{"compound": "bare (100) face of TiN", "system": "tricarbonyl(trimethylenemethane)ruthenium adsorbed on a full inhibitor layer of 1,2-ethanedithiol (bound by ethanedithiol → C2H5S2* + ½ H2; 3.4 per nm²), surface cell area 1.78 nm²", "method": "r2SCAN+rVV10", "remark": "not checked against measurements; its electronic state is in doubt; the reference layer relaxed to a lower form", "ΔE_ads for the molecularly adsorbed state (negative = stable) [eV]": -0.52}
{"compound": "hydroxylated monoclinic HfO2(-111), with 2.3 terminal OH and 2.3 bridging OH per nm²", "system": "inhibitor layer of aniline (bound by aniline + OH* → C6H6N* + H2O), 1.31 nm² cell, 0.8 molecules per nm²", "method": "r2SCAN+rVV10", "A_vdW/A_surface, with A_vdW the area covered by the molecules' van der Waals spheres": 0.26, "maximum opening diameter [angstrom]": 7.9, "average height of each molecule's highest atom above the surface [angstrom]": 3.2}
{"compound": "methylated amorphous SiO2 (a model of SiOCH), with 2.8 Si-CH3 and 1.4 OH per nm², carrying the product of O-H* + Mo(C6H6)2 → O-Mo(C6H6)(C6H6·H)*", "system": "reaction Mo(C6H6)(C6H6·H)* + H2 → Mo(C6H6·H)(H2)* + C6H6 (with the co-reactant's H-H bond parted), surface cell area 1.45 nm²", "method": "r2SCAN+rVV10", "remark": "one patch of a glass that a learned potential made; the slab may have a lower form", "r(Mo–H) for the bond formed, product structure [angstrom]": 1.67}
{"compound": "bare Ru(0001)", "system": "reaction Ru(tmm)(CO)3 → Ru(tmm)(CO)2* + CO* (Ru(tmm)(CO)3 = tricarbonyl(trimethylenemethane)ruthenium) at a full inhibitor layer of benzenethiol (bound by PhSH → C6H5S* + ½ H2; 1.9 per nm²), 1.57 nm² cell", "method": "r2SCAN+rVV10", "remark": "the inhibitors move aside, over an unknown barrier", "TS Ru···C distance, shorter reacting contact [angstrom]": 2.20, "longer reacting Ru-C distance at the transition state [angstrom]": 2.75, "reacting Ru–Ru distance in the transition state [angstrom]": 2.65}
{"compound": "bare (110) face of tungsten", "system": "reaction Hf(NMe2)4 → C8H23HfN4* + H* (by C-H scission; Hf(NMe2)4 = tetrakis(dimethylamido)hafnium) at a full inhibitor layer of pentanenitrile (bound by BuCN → C5H8N* + ½ H2; 2.7 per nm²), lateral cell area 1.48 nm², under 10 Pa of gas", "method": "transition-state theory on rev-vdW-DF2//r2SCAN+rVV10", "remark": "not checked against measurements; a product has no bond to the surface, and might desorb; with estimated vibrations", "log10 of the rate constant of the reverse reaction in s⁻¹ at 250 °C": 10.7}
{"compound": "bare (111) face of copper", "system": "reaction Mo(PhEt)2 → Mo(PhEt)* + PhEt* (Mo(PhEt)2 = bis(ethylbenzene)molybdenum), surface cell area 1.48 nm²", "method": "r2SCAN+rVV10", "remark": "the saddle covers only part of the step", "Mo-C interatomic distance at the TS geometry (min. of 6 bonds broken in the reaction) [angstrom]": 2.24, "longest of the 6 scissile Mo–C bond lengths in the TS geometry [angstrom]": 3.05, "minimum possible magnitude of the transition state's imaginary frequency [cm^-1]": 106, "ΔE_ZPE of the transition state with respect to the isolated reactants [eV]": -0.10}